{"compound": "CuIr2Ru", "space_group": "P4/mmm, #123", "method": "HSEsol", "c13 [GPa]": 228.0, "c33 [GPa]": 399.0, "c44 [GPa]": 200.7, "Poisson's ratio ν_H in the Hill approximation": 0.258, "speed of sound (longitudinal, polycrystalline) [km s⁻¹]": 5.665, "transverse wave speed c_T in a polycrystalline solid [km s⁻¹]": 3.235}